crystal	system	functional	remark	result
substrate-free HfO₂ film with a thickness of 12 cation layers, cut parallel to the (001) plane of the polar Pca21 crystal	polar axis c, with 2 H2O taken up on each face and 1 × (H⁺ taken off on the positive face and H⁺ added on the negative face) per 26 Å² cell	r2SCAN+rVV10	not checked against measurements	interplanar spacing of cation planes 7 and 8, indexed from the surface the polarization points toward 2.518 angstrom; interplanar spacing of cation planes 8 and 9, indexed from the surface the polarization points toward 2.518 angstrom; interplanar spacing of cation planes 9 and 10, indexed from the surface the polarization points toward 2.516 angstrom; interplanar spacing of cation planes 10 and 11, indexed from the surface the polarization points toward 2.522 angstrom; interplanar spacing of cation planes 11 and 12, indexed from the surface the polarization points toward 2.505 angstrom
a free-standing (011) film of 8 cation layers cut from polar orthorhombic (Pca21) Hf0.5Zr0.5O2	polar axis c, Hf and Zr in alternate planes, bare, faces named by its polarization as cut	r2SCAN+rVV10	not checked against measurements; the film left that phase as it relaxed, and what it became depends on the search	interplanar spacing of cation planes 7 and 8, indexed from the surface the polarization points toward 1.130 angstrom